Relaxed structures from a DFT study of these cases:
- the reaction Zr* + F* + HBr(g) → ZrBr* + HF(g) at a top Zr atom (originally bonded to 6 F; already out on the surface, 6.4 Å from its lattice site) on fluorinated monoclinic ZrO2(-111), with 18.0 F per nm²
- the reaction ZrBr* + 3 F* → Zr vacancy + ZrF3Br(g) at a top Zr atom (originally bonded to 6 F; already out on the surface, 6.4 Å from its lattice site) on fluorinated monoclinic ZrO2(-111), with 18.0 F per nm²
- the reaction Zr* + 4 F* → Zr vacancy + ZrF4(g) at a top Zr atom (originally bonded to 6 F; already out on the surface, 6.4 Å from its lattice site) on fluorinated monoclinic ZrO2(-111), with 18.0 F per nm²
- the reaction Zr* + 4 F* + HBr(g) → Zr vacancy + ZrF3Br(g) + HF(g) at a top Zr atom (originally bonded to 6 F; already out on the surface, 6.4 Å from its lattice site) on fluorinated monoclinic ZrO2(-111), with 18.0 F per nm²
- the reaction Zr* + F* + SiBr4(g) → ZrBr* + SiFBr3(g) at a top Zr atom (originally bonded to 6 F; already out on the surface, 6.4 Å from its lattice site) on fluorinated monoclinic ZrO2(-111), with 18.0 F per nm²
- the reaction Zr* + 4 F* + SiBr4(g) → Zr vacancy + ZrF3Br(g) + SiFBr3(g) at a top Zr atom (originally bonded to 6 F; already out on the surface, 6.4 Å from its lattice site) on fluorinated monoclinic ZrO2(-111), with 18.0 F per nm²
- a top Zr atom (originally bonded to 6 F; already out on the surface, 6.4 Å from its lattice site) carrying 1 Br (the surface has 1 F fewer) on fluorinated monoclinic ZrO2(-111), with 18.0 F per nm²

They can include metastable forms and reference structures, such as a clean host or a free molecule. Learned potentials proposed many of the starting structures, and made any amorphous part.

A slab (BrF47O48Zr36), relaxed in r2SCAN+rVV10 with the first 48 atoms held:
132
Lattice="11.9703 0 0 -4.9808 11.1149 0 0 0 30" pbc="T T F"
F 9.416 1.998 6.005
F 3.769 5.708 6.004
F -1.879 9.416 6
F 6.556 1.361 6.582
F 0.907 5.067 6.582
F 7.224 8.771 6.582
F 2.499 2.951 6.812
F 8.819 6.657 6.812
F 3.168 10.36 6.813
F -0.054 2.424 6.918
F 6.268 6.127 6.92
F 0.618 9.832 6.919
F 1.662 0.015 7.116
F 7.983 3.722 7.116
F 2.332 7.427 7.116
F 10.669 0.321 7.457
F 5.018 4.027 7.457
F -0.633 7.733 7.457
Zr 9.733 2.516 7.792
Zr 4.082 6.221 7.793
Zr -1.568 9.925 7.79
O 4.276 0.652 7.855
O -1.375 4.358 7.854
O 4.945 8.062 7.856
Zr 6.382 0.217 8.083
Zr 0.73 3.923 8.081
Zr 7.05 7.628 8.082
Zr 3.832 2.529 8.253
Zr -1.818 6.235 8.253
Zr 4.502 9.94 8.254
F 8.421 0.907 8.529
F 2.77 4.612 8.528
F -2.88 8.319 8.529
Zr 0.496 0.382 8.725
Zr 6.815 4.087 8.724
Zr 1.165 7.793 8.724
F 1.828 2.098 8.913
F 8.149 5.802 8.914
F 2.499 9.507 8.915
O 5.924 2.207 8.965
O 0.273 5.912 8.964
O 6.593 9.617 8.966
O -0.662 2.122 9.224
O 5.658 5.827 9.225
O 0.008 9.533 9.225
O 8.57 3.279 9.473
O 2.92 6.984 9.473
O -2.73 10.69 9.473
O 3.819 2.942 10.202
O -1.811 6.672 10.199
O 4.514 10.371 10.21
O 6.643 0.213 10.475
O 0.968 3.886 10.503
O 7.353 7.663 10.554
O 0.236 0.303 10.832
O 6.556 4.001 10.836
O 0.876 7.732 10.809
Zr 5.553 2.019 11.088
Zr -0.098 5.713 11.128
Zr 6.22 9.432 11.143
O 4.253 0.464 11.339
Zr -0.299 2.35 11.285
Zr 6.036 6.064 11.339
O 4.943 7.867 11.264
Zr 0.371 9.762 11.262
O -1.404 4.14 11.386
O 4.083 5.444 11.537
Zr 2.949 7.235 11.534
O 9.713 1.727 11.593
Zr 8.597 3.543 11.587
O -1.562 9.169 11.626
Zr -2.685 10.99 11.566
Zr 8.424 0.146 11.779
Zr 2.762 3.914 11.8
Zr -2.872 7.57 11.793
O 1.733 1.909 12.146
O 8.085 5.628 12.094
O 1.691 5.69 12.145
O 2.365 9.339 12.087
O 7.271 1.903 12.312
O -3.964 9.429 12.401
O 4.572 3.016 12.64
O -1.19 6.61 12.667
O 5.179 10.344 12.699
F -0.294 2.548 13.406
O 5.949 6.198 13.445
F 0.436 10.216 13.414
O 3.534 7.613 13.562
O 2.686 0.072 13.73
O 8.647 3.648 13.686
O 2.463 3.713 13.928
O -3.232 7.439 13.937
F 0.766 7.745 13.898
O 3.097 11.089 13.96
Zr 7.762 5.429 14.217
Zr 2.27 9.123 14.191
Zr 1.444 1.766 14.269
F 0.155 5.165 14.277
O 0.205 0.131 14.486
F 6.231 8.765 14.512
Zr 7.591 2.045 14.614
Zr 4.58 3.251 14.584
Zr -1.119 6.964 14.633
Zr -3.496 9.473 14.612
O 5.553 1.396 14.73
Zr 5.238 10.755 14.694
O 6.474 3.831 14.819
F 9.761 1.578 14.946
O -1.456 8.941 14.995
Zr 4.81 6.945 15.06
O 3.982 5.131 15.37
F -2.439 5.58 15.436
Zr -0.682 10.931 15.369
F 3.918 9.243 15.455
F 3.232 1.904 15.554
Zr 1.804 5.128 15.554
F 2.559 7.127 15.743
F 1.103 9.767 15.749
F 0.895 3.073 15.759
F 6.741 6.264 15.797
F -2.72 10.816 16.091
F 0.16 6.495 16.208
F 7.862 8.715 16.394
F 7.718 1.79 16.492
F 5.786 10.404 16.645
F 5.159 7.731 16.917
F 4.571 0.187 17.187
F 2.021 4.72 17.362
Zr 6.52 8.957 18.158
F -4.286 10.333 18.714
Br 7.553 6.912 19.187
F 5.014 9.32 19.229
